compound  system  functional  remark  result
thermal ALD of Rh on Rh(211) from Rh(C2H4)2Cp, then H2O  doses: 10 Pa for 2 s then 100 Pa for 10 s, with 5 s purges  a mean-field microkinetic model on r2SCAN+rVV10//rev-vdW-DF2 (worse than guessing on published processes)  this model missed its lab check; every site acts as a step edge in the model; the precursor already loosens a ligand as it lands; the model has no sink for the precursor's carbon, so any that stays limits growth; the slab's lower magnetic state isn't used; self-limited growth  net Rh growth per cycle (300 °C) 2.4 atoms/nm²; net Rh growth per cycle (400 °C) 2.9 atoms/nm²
RhSi thermal ALD with sequential RhF6, SiHCl3 and H2 pulses on Si-terminated RhSi(011) (MnP-type cell with b < a < c)  doses: 10 Pa for 2 s then 100 Pa for 10 s then 100 Pa for 10 s, with 5 s purges  a mean-field microkinetic model on optB88-vdW//rev-vdW-DF2 (worse than guessing on published processes)  this model missed its lab check; saturation is unsure, as dense layers rebuild the surface; self-limited growth, off the film's composition  net Rh growth per cycle (200 °C) 1.0 atoms/nm²; net Si growth per cycle (200 °C) 0.00 atoms/nm²; net Rh growth per cycle (300 °C) 1.8 atoms/nm²; net Si growth per cycle (300 °C) 0.00 atoms/nm²; net Rh growth per cycle (400 °C) 2.4 atoms/nm²; net Si growth per cycle (400 °C) 0.00 atoms/nm²